- Mo (110), bare, reaction [C4H11O3Si]H* + MoCl5 → [C4H11O3Si]MoCl4* + HCl at a full inhibitor layer of butyltrihydroxysilane (bound by Si(nBu)(OH)3 → SiC4H11O3* + ½ H2; 5.2 per nm²), 1.54 nm² supercell, gas pressure 10 Pa: transition-state theory on rev-vdW-DF2//r²SCAN+rVV10 (remark: not checked against measurements; an unconfirmed saddle; each molecule is taken to wait as the bound ion; the adsorbed precursor is ionized, so this holds only at about one per cell; the reference layer relaxed to a lower form; with estimated vibrations) E_a(from adsorbed state, 400 °C) in the Arrhenius rate law 1.69 eV, log10[k(400 °C)/s⁻¹] for the adsorbed precursor state reacting -0.6
- amorphous Si3N4 with 4.3 NH2 and 4.3 NH per nm², carrying the product of N-H* + Ru(EtCp)(NC4H4) → N-Ru(EtCp)* + pyrrole, reaction Ru(EtCp)* + H2 → RuH* + EtCpH, 1.16 nm² supercell: rev-vdW-DF2//r²SCAN+rVV10 (remark: not checked against measurements; its edge-sharing tetrahedra may be unusually reactive; one patch of a glass that a learned potential made; the precursor's own reaction is doubtful; the slab has a lower form) energy change of reaction from isolated reactants to adsorbed products 0.56 eV, energy of the separated products relative to the separated reactants 3.02 eV, ΔE, separated reactants → separated products, annealed surface 3.01 eV, E_des of the gaseous product 2.46 eV
- Cu (111), bare, reaction C3H7O* + H2 → iPrOH + H* at a full inhibitor layer of isopropanol (bound by iPrOH → C3H7O* + ½ H2; 3.4 per nm²), 1.48 nm² supercell, gas pressure 10 Pa: transition-state theory on rev-vdW-DF2//r²SCAN+rVV10 (remark: r2SCAN+rVV10 missed its lab check on layers' densities and losses) E_a(from adsorbed state, 250 °C) in the Arrhenius rate law 0.49 eV, log10[k(250 °C)/s⁻¹] for the adsorbed precursor state reacting 6.4, decadic logarithm of the reverse reaction rate constant, k in s⁻¹, at 250 °C 5.9, E_a,des of the gaseous product at 250 °C (Arrhenius) 0.38 eV, log10 k_des (k_des in s⁻¹) for the gaseous product at 250 °C 12.4, base-10 logarithm of the reactive sticking coefficient, 250 °C -7.2
- adsorbate-free (010) face of NiSi (Miller indices referred to the Pnma cell with b shortest), reaction MoO2Cl2 → MoOCl2* + O* at a full inhibitor layer of butanethiol (bound by BuSH → C4H9S* + H*; 4.4 per nm²), less one molecule per cell,, 1.13 nm² supercell, gas pressure 10 Pa: transition-state theory on r²SCAN+rVV10 (remark: not checked against measurements; from a constrained structure, not a true saddle; the rate leaves out the wait in a deeper state, so may be far too fast; the reference layer relaxed to a lower form; the slab has a lower form; the top may be a constrained point on the way into the layer; with estimated vibrations) lg(A/s⁻¹) for the forward reaction of the adsorbed reactant, T = 400 °C 12.2, log10[k(400 °C)/s⁻¹] for the adsorbed precursor state reacting 9.7
- amorphous HfO2 with 6.7 OH/nm², reaction Mo(PhEt)2 → Mo(PhEt)* + PhEt (Mo(PhEt)2 = bis(ethylbenzene)molybdenum), 1.19 nm² supercell, gas pressure 10 Pa: transition-state theory on rev-vdW-DF2//r²SCAN+rVV10 (remark: this method missed its lab check on sticking probabilities; a lower path may exist; an approximate top, which may be no true saddle; crowded by its periodic images; its electronic state is in doubt; one patch of a glass that a learned potential made; the saddle covers only part of the step; with estimated vibrations) E_a(from adsorbed state, 250 °C) in the Arrhenius rate law 2.17 eV, log10[k(250 °C)/s⁻¹] for the adsorbed precursor state reacting -9.0, decadic logarithm of the reverse reaction rate constant, k in s⁻¹, at 250 °C 4.1, base-10 logarithm of the reactive sticking coefficient, 250 °C -16.9
- amorphous SiO2 with 4.1 OH per nm², reaction O-H* + TiI4 → O-TiI3* + HI at a full inhibitor layer of (dimethylamino)trimethylsilane (bound by SiMe3(NMe2) + H* → SiC3H9* + C2H7N; 2.8 per nm²), 1.45 nm² cell: r²SCAN+rVV10 (remark: one patch of a glass that a learned potential made; the slab has a lower form) reacting H···I separation at the transition state 1.93 Å, reacting Ti···O separation at the transition state 1.99 Å, reacting O···H separation at the transition state 1.12 Å, reacting Ti···I separation at the transition state 3.75 Å
- wurtzite CoO(0001) with 5.7 bridging OH per nm² (a model of cobalt's native oxide), carrying the product of MoO2Cl2 → MoO2Cl* + Cl*, reaction MoO2Cl* + H2 → MoHO2* + HCl, 1.40 nm² supercell, gas pressure 10 Pa: transition-state theory on optB88-vdW//r²SCAN+rVV10 (remark: not checked against measurements; this method nearly closes the oxide's gap) log10 of the site-normalised net rate (s⁻¹) at 150 °C, parallel reactions not considered -12.7, log10 of the site-normalised net rate (s⁻¹) at 250 °C, parallel reactions not considered -9.8, log10 of the site-normalised net rate (s⁻¹) at 350 °C, parallel reactions not considered -7.8, log10 of the site-normalised net rate (s⁻¹) at 450 °C, parallel reactions not considered -6.4
- bare Ru(0001), reaction [C4H9S]* + AlEt3 → Et* + [C4H9S]AlEt2 (AlEt3 = triethylaluminium) at a full inhibitor layer of butanethiol (bound by BuSH → C4H9S* + ½ H2; 5.7 per nm²), 1.57 nm² cell, gas at 10 Pa: transition-state theory on r²SCAN+rVV10 (remark: not checked against measurements; from a constrained structure, not a true saddle; the final products' energy is unknown; with estimated vibrations) log10 of the site-normalised net rate (s⁻¹) at 150 °C, parallel reactions not considered -34.7, log10 of the site-normalised net rate (s⁻¹) at 250 °C, parallel reactions not considered -28.6, log10 of the site-normalised net rate (s⁻¹) at 350 °C, parallel reactions not considered -24.5
- bare cubic TaN(100), distorted, reaction MoO2Cl2 → MoO2Cl* + Cl* at a full inhibitor layer of aniline (bound by aniline → C6H6N* + ½ H2; 3.9 per nm²), less one molecule per cell,, 1.54 nm² cell, gas at 10 Pa: transition-state theory on rev-vdW-DF2//r²SCAN+rVV10 (remark: not checked against measurements; from a constrained structure, not a true saddle; its electronic state is in doubt; the ideal slab's distortion is peculiar to this cell; with estimated vibrations) E_a(from adsorbed state, 400 °C) in the Arrhenius rate law 0.76 eV, log10[k(400 °C)/s⁻¹] for the adsorbed precursor state reacting 7.5, decadic logarithm of the reverse reaction rate constant, k in s⁻¹, at 400 °C 1.4, base-10 logarithm of the reactive sticking coefficient, 400 °C 0.0
- W (110), bare, tetrakis(dimethylamido)hafnium adsorbed on a full inhibitor layer of (dimethylamino)dimethyl(3,3,3-trifluoropropyl)silane (bound by SiMe2(C2H4CF3)(NMe2) → SiC6H13NF3* + CH3*; 1.3 per nm²), 1.48 nm² supercell: r²SCAN+rVV10 (remark: the inhibitors move aside, over an unknown barrier) minimum molecule–inhibitor H–H distance 1.99 Å, vertical distance of the precursor's Hf above the undisturbed layer's highest heavy atom -1.7 Å, net Bader charge of the adsorbed molecule 0.00 e
- Si(100)-(2×1):Cl with one Cl per dimer atom, (cyclopentadienyl)tris(dimethylamido)hafnium adsorbed, 1.18 nm² supercell: transition-state theory on r²SCAN+rVV10 (remark: not checked against measurements; an electron probably moves on adsorption) log10 of the first-order rate constant for molecular desorption in s⁻¹ at 150 °C 12.7
- bare TiN(100) slab, Mo(CO)6 adsorbed on a full inhibitor layer of 1-octanethiol (bound by OctSH → C8H17S* + ½ H2; 5.6 per nm²), less one molecule per cell,, 1.78 nm² supercell: transition-state theory on rev-vdW-DF2//r²SCAN+rVV10 (remark: not checked against measurements; its electronic state is in doubt; the reference layer relaxed to a lower form; with estimated vibrations) log10 of the first-order rate constant for molecular desorption in s⁻¹ at 150 °C 12.5